Computed values

Heusler Rh2MnGe was studied in DFT (r2SCAN), where its spin moment per Rh atom equals 0.55 μB and its spin moment per Mn atom equals 3.87 μB.

Within revTPSS, B2 YRh [Pm-3m, #221] is found to have a spin moment per Rh atom of 0.00 μB.

Within HSE06+D3, Heusler Rh2MnSn [Fm-3m] is found to have a spin moment per Rh atom of 0.49 μB and a spin moment per Mn atom of 4.19 μB.

Within rVV10, pyrite-type RhSe2 [Pa-3] is found to have a spin moment per Rh atom of 0.00 μB.

Rh2FeSn [I4/mmm, #139] was studied in r2SCAN+D3, where its spin moment per Rh atom equals 0.43 μB and its spin moment per Fe atom equals 3.37 μB.